Crystal & Symmetry & Case & Functional & Result \\
\hline
Ti4IrAu & P4/mmm & - & HISS & average DOS within approximately ±0.2 eV of the Fermi level 0.245 states/eV per atom \\
Ti2SnGeO8 & Cmmm & - & DSH & calculated smallest direct gap 4.033 eV \\
monoclinic GaAlB$_2$As$_2$P$_2$ & Pm & - & DFT-HSE06 & highest zone-center phonon frequency of the computed cell 700.5 cm⁻¹; ΔE$_{mix}$ vs. Pm GaAlB$_2$P$_4$ and Pm GaAlB$_2$As$_4$ 11.80 meV per atom \\
tetragonal K$_2$TeBr$_4$I$_2$ & I4/m & +3% biaxial strain in the (001) plane, other dimensions held & DFT-PBEsol & lowest Γ-point phonon frequency excluding acoustic modes (imaginary reported as negative) 13.73 cm⁻¹; average electronic part of the relative permittivity 4.308; mean long-wavelength refractive index 2.076; Δn (n$_e$ − n$_o$) 0.184 \\